DFT results

r²SCAN gives Dy3Ni7B2 (P63/mmc) a calculated density of 9.83 g/cm3, an E_hull (compound itself excluded from the hull) of -19 meV per atom and a density of states at the Fermi level of 0.47 per eV per atom.